First-principles data

compound & space group & functional & mean electron effective mass [m_e] \\
\hline
monoclinic Bi₂Si₂O₇ & C2/m & hybrid DFT (HSE06) & 0.73 \\